* Ti4SnBiN2 [P-6m2], Fe replacing Bi, 1 of 4 replaced: HISS N(E) within ~0.4 eV of EF 0.338 states/eV per atom, DOS spin polarization near EF 1.36 %, max. atomic spin moment ms 3.264 μ_B
* rutile-type IrO2, Cr replacing Ir, 1 of 8 replaced: DFT (PBEsol) N(E) within ~0.4 eV of EF 0.447 states/eV per atom, DOS spin polarization near EF 8.22 %, M_tot per cell 1.512 μ_B, max. atomic spin moment ms 2.080 μ_B
* Mo3B2 [P4/mbm], La replacing Mo (12-fold site), 1 of 18 replaced: DFT (PBEsol) N(E) within ~0.4 eV of EF 0.581 states/eV per atom
* TiV5Sb2 [P-4m2], neutral Ti-on-vanadium antisite (site 1 of 2), 32-site supercell: HSE12s N(E) within ~0.4 eV of EF 0.625 states/eV per atom